Compound & Symmetry & System & Functional & Volume [Å³/atom] \\
\hline
Cu2Rh5 & Immm & uniaxial strain ∥ [001]: -2.4% & PET-OMAD-S (machine-learned potential) & 12.8 \\
SnAl2GaRhSc3Ge & Imm2 & - & DFT-r2SCAN & 18.3 \\
Sr2SnO4 & Fddd & - & SG4 & 17.5 \\
Al2B4N3As3 & Amm2 & - & rVV10 & 15.2 \\